{"compound": "Tl2(C2H2O4)(C2O4)", "space_group": "P21/c", "method": "r2SCAN+rVV10 shifted to the HSE06 gap", "lowest photon energy with direct absorption coefficient α_dir ≥ 1 μm⁻¹ [eV]": 4.30, "computed blueshift of the absorption onset from the bandgap [eV]": 0.19, "lowest photon energy with direct absorption coefficient α_dir ≥ 10 μm⁻¹ [eV]": 4.35, "α at 589 nm (direct transitions only) [per μm]": 0.00, "ideal solar cell efficiency η (thickness L = 0.5 μm, direct absorption) [%]": 0.0}
{"compound": "Ga2Al2Sn", "space_group": "I4/mmm", "method": "DFT-r2SCAN", "electronic DOS at the Fermi energy [per eV per atom]": 0.31}